Calculated properties

r2SCAN predicts that a dilute Ta solute on W's site in W2C in P-31m (remark: with a chemical potential of 0.0 eV for the replaced atom) has a solution energy E_sol (elemental solute reference) of -1.17 eV.
r2SCAN gives Hf in dilute solid solution in rhodium (remark: it replaces Rh) a solution energy E_sol (elemental solute reference) of -2.60 eV, a dissolution energy at saturation of 0.52 eV, a solute misfit volume of 5.6 Å³ per solute atom and an E_bind of the solute with its most strongly bound neighboring vacancy of -0.01 eV.
r2SCAN gives a dilute As solute in Co3Ga2Ge in Cmmm (remark: it replaces Ge; with a chemical potential of -0.21 eV for the replaced atom) a solution energy E_sol (elemental solute reference) of 0.23 eV.
r2SCAN+rVV10 predicts that La in dilute solid solution in hexagonal Sb2Te in #164 (remark: it replaces Sb; with a chemical potential of 0.0 eV for the replaced atom) has a solution energy E_sol (elemental solute reference) of -3.49 eV.
r2SCAN gives dilute Sc at the Y position (ScY) in yttrium dodecaboride in #225 (remark: with a chemical potential of -3.45 eV for the replaced atom) a solution energy E_sol (elemental solute reference) of -2.91 eV.
r2SCAN predicts that Rh in dilute solid solution in dinickel silicide in #62 (remark: it replaces Ni; with a chemical potential of -0.64 eV for the replaced atom) has a solution energy E_sol (elemental solute reference) of -1.03 eV.
r2SCAN predicts that a dilute Sb solute in Hf3Si2 in P4/mbm (remark: it replaces Si; with a chemical potential of -1.33 eV for the replaced atom) has a solution energy E_sol (elemental solute reference) of -0.22 eV.
r2SCAN gives Mo in dilute solid solution in fluorite-type cobalt disilicide (remark: it replaces Si; with a chemical potential of -0.25 eV for the replaced atom) a solution energy E_sol (elemental solute reference) of 0.48 eV.
r2SCAN gives Si in dilute solid solution in MgN6Zr5 in #12 (remark: it replaces Zr; with a chemical potential of -2.88 eV for the replaced atom) a solution energy E_sol (elemental solute reference) of 2.11 eV.
r2SCAN gives a dilute Al solute in Heusler Rh2CuSn in Fm-3m (remark: it replaces Cu; with a chemical potential of -0.35 eV for the replaced atom) a solution energy E_sol (elemental solute reference) of -2.34 eV.
r2SCAN gives Ti in dilute solid solution in B2 ruthenium aluminide in #221 (remark: it replaces Al; with a chemical potential of -1.42 eV for the replaced atom) a solution energy E_sol (elemental solute reference) of -2.08 eV.
r2SCAN gives dilute B at the Si position (BSi) in Si11Y8 in #44 (remark: with a chemical potential of -0.2 eV for the replaced atom) a solution energy E_sol (elemental solute reference) of 0.16 eV.